Simulation summary

When a 2D form of TiHfSSe$_{3}$ (Pm, No. 6) (2-layer slab) is calculated with DFT (LDA), the work function Φ is 5.67 eV. We ran DFT-r2SCAN on Pt$_{7}$MnSr$_{2}$P$_{3}$ (F222, No. 22) and found that its lattice parameter along the a axis is 5.783 Å, its b lattice parameter is 5.801 Å and its c is 27.05 Å. When Ni$_{4}$YAs$_{2}$ (P4$_{2}$/mnm, No. 136) is calculated with MACE-MPA-0 (machine-learned potential), the E$_{form}$ is -0.63 eV atom⁻¹. We ran DFT-PBEsol on Zr$_{2}$Ge (10$\bar{1}$0) (P$\bar{6}$2m, No. 189) (19.2 Å thick) and found that its work function Φ is 3.72 eV.